Within r²SCAN+rVV10, a Zn atom occupying a B lattice site in BaBiBS<sub>4</sub> (No. 2) (1-in-6 replacement) is found to have a substitution energy E_sub of 1.8 eV.